First-principles data

Formula; Space group; Case; Method; Direction-averaged hole mass mh (harmonic mean) [mₑ]
At2Br; C2, No. 5; 2D sheet, 4-layer slab; r²SCAN+rVV10; 1.140